With rev-vdW-DF2, we obtain for CH3O adsorbed on Ru(0001) precovered with 9.8 O per nm² (1.02 nm² cell) a smallest bond length between O of the adsorbate and Ru of the surface of 2.13 Å, a C–H bond length in the adsorbate of 1.10 Å and a C–O bond length in the adsorbate of 1.44 Å.